DFT results

[DFT (PBEsol)] ZrPd2Al5 (I4/mmm, #139), (100) surface, t_film = 8.2 Å: density of states within about 0.2 eV of the Fermi level = 0.445 states/eV per atom
[HSE06 hybrid DFT] Co2ZnSn4 (R-3m), (10-11) surface, 10.8 Å film: density of states within about 0.2 eV of the Fermi level = 0.407 states/eV per atom
[r2SCAN meta-GGA] La6IrCo (R-3, #148), (10-10) surface, t_film = 7.8 Å: density of states within about 0.2 eV of the Fermi level = 1.199 states/eV per atom
[HSE06 hybrid DFT] Ti2Ta, (10-11)-cut slab, approximately 9 Å thick, with Sc on the outermost Ti sites: density of states within about 0.2 eV of the Fermi level = 0.903 states/eV per atom
[v2-sregTM] Sr4CaZn (P4/mmm, #123), (101) surface, t_film = 11.5 Å: density of states within about 0.2 eV of the Fermi level = 1.431 states/eV per atom
[r2SCAN meta-GGA] MgRhIn2 (Cmcm, #63), (001) surface, t_film = 8.4 Å: density of states within about 0.2 eV of the Fermi level = 0.458 states/eV per atom
[HSE06 hybrid DFT] V2IrTe6 (C2/m, #12), (100) surface, t_film = 9.6 Å: density of states within about 0.2 eV of the Fermi level = 0.318 states/eV per atom, spin polarisation near the Fermi level = -81.01 %, largest spin moment on one atom = 2.490 μB
[rev-vdW-DF2] FeAs4 (C2/m, #12), (001) surface, t_film = 18.6 Å: density of states within about 0.2 eV of the Fermi level = 0.340 states/eV per atom